First-principles data

compound, space group, system, functional, remark, result
the first transition state in the aqueous oxidation of the Si-H bond of SiF3-H by peracetic acid with HF, -, "3 further explicit waters, etchant at 1 mol/L, its parts already together, multistep oxidation; at this point: Si-O forms and 3 H transfers", ωB97M-V/SMD//B3LYP-D4, -, Wiberg index of the scissile Si–H bond to the leaving group 0.85; charge of the central Si in Knizia's intrinsic atomic orbital scheme 1.81 e; IAO partial charge of the leaving hydrogen atom -0.22 e; Si-O Wiberg bond order (forming bond) 0.30
PtAl2 intermetallic, Fm-3m, "S trapped at a vacancy of Al, 4 Pt and 6 Al around S, counting Al vacancy formation relative to pure Al, S supplied by H2S with loss of H2", PBEsol on rescaled r2SCAN geometries, not checked against measurements, solution energy without ZPE correction 1.47 eV; solution energy with zero-point vibrational energy (ZPVE) evaluated at the r2SCAN level 1.37 eV
bare Co(0001), -, "surface Co atom (bonded to 9 Co, and to O of the adsorbate; 0.1 Å above the adsorbate-free surface's top heavy atom; one of 3 alike) beside intact adsorbed CF3COOH, coverage 1.19 per nm²", PBEsol ΔSCF on r2SCAN+rVV10 geometries, "its lab check passed, but had no case like this; about the mean of a spin-split line", Co 2p3/2 BE shift from the substrate signal -0.22 eV
"hydroxylated monoclinic HfO2(-111), with 2.3 terminal OH and 2.3 bridging OH per nm²", -, "band of the antisymmetric Hf-O stretch of O bonded to three Hf and Mo (mixed with the Hf-O stretch of O bonded to Hf and Mo; Mo-O stretch of O bonded to three Hf and Mo; one mode per cell) at the reacting site after the step O-H* + MoO2Cl2 → O-MoO2Cl* + HCl, 1.3 nm² cell", DFT (PBEsol), the product may have lower forms, average bond length for the stretching mode 2.169 Å